When amorphous 51.5Bi$_2$O$_3$-48.5PbO (mol%) is calculated with r2SCAN with HSE06's shift (remark: a learned potential made the glass), the theoretical optical band gap E$_g$ from the Tauc plot is 2.82 eV and the index of refraction at 633 nm is 2.328.
When amorphous Si$_{0.79}$B$_{0.21}$O$_{0.948}$N$_{0.632}$ is calculated with r2SCAN with HSE06's shift (remark: a learned potential made the glass), the theoretical optical band gap E$_g$ from the Tauc plot is 4.90 eV and the index of refraction at 633 nm is 1.705.
When amorphous Si50K28Al16B6 oxide is calculated with r2SCAN with HSE06's shift (remark: a learned potential made the glass), the theoretical optical band gap E$_g$ from the Tauc plot is 6.07 eV and the index of refraction at 633 nm is 1.468.
We ran r2SCAN with HSE06's shift on amorphous Al48Si30B22 oxide (remark: a learned potential made the glass) and found that its theoretical optical band gap E$_g$ from the Tauc plot is 6.40 eV and its index of refraction at 633 nm is 1.541.
When amorphous 75Ta$_2$O$_5$-25Bi$_2$O$_3$ (mol%) is calculated with r2SCAN with HSE06's shift (remark: a learned potential made the glass), the theoretical optical band gap E$_g$ from the Tauc plot is 4.35 eV and the index of refraction at 633 nm is 2.191.
We ran r2SCAN with HSE06's shift on amorphous 79.8SiO$_2$-16.6MgO-3.6B$_2$O$_3$ (mol%) (remark: a learned potential made the glass) and found that its theoretical optical band gap E$_g$ from the Tauc plot is 6.94 eV and its index of refraction at 633 nm is 1.505.
We ran r2SCAN with HSE06's shift on amorphous 29.9Al$_2$O$_3$-32.5CaO-28.6SrO-9.1SiO$_2$ (mol%) (remark: a learned potential made the glass) and found that its theoretical optical band gap E$_g$ from the Tauc plot is 5.22 eV and its index of refraction at 633 nm is 1.688.
When amorphous 53HfO$_2$-47TiO$_2$ (mol%) is calculated with r2SCAN with HSE06's shift (remark: a learned potential made the glass), the theoretical optical band gap E$_g$ from the Tauc plot is 4.27 eV and the index of refraction at 633 nm is 2.238.
We ran r2SCAN with HSE06's shift on amorphous Al54Si30Y16 oxynitride with 20% N (remark: a learned potential made the glass) and found that its theoretical optical band gap E$_g$ from the Tauc plot is 4.97 eV and its index of refraction at 633 nm is 1.771.
We ran r2SCAN with HSE06's shift on amorphous Si$_{0.56}$B$_{0.44}$O$_{1.251}$N$_{0.353}$ (remark: a learned potential made the glass) and found that its theoretical optical band gap E$_g$ from the Tauc plot is 6.23 eV and its index of refraction at 633 nm is 1.540.
We ran r2SCAN with HSE06's shift on amorphous Si$_{0.95}$Mg$_{0.05}$O$_{1.492}$N$_{0.306}$ (remark: a learned potential made the glass) and found that its theoretical optical band gap E$_g$ from the Tauc plot is 5.80 eV and its index of refraction at 633 nm is 1.600.
When amorphous Sb$_{23}$Ge$_{15}$Se$_{42}$Te$_{20}$ is calculated with r2SCAN with HSE06's shift (remark: a learned potential made the glass; this method failed a lab check: Tauc gap, between like materials), the theoretical optical band gap E$_g$ from the Tauc plot is 1.10 eV.
We ran r2SCAN with HSE06's shift on amorphous Si69Al24Ca7 oxide (remark: a learned potential made the glass) and found that its theoretical optical band gap E$_g$ from the Tauc plot is 6.87 eV and its index of refraction at 633 nm is 1.526.